Task: estimate the DFT-PBE result for K2BiNbO6 (space group No. 123) (remark: doubtful: it includes the strain energy of another functional's geometry).
Answer: ΔEf -1.8 eV per atom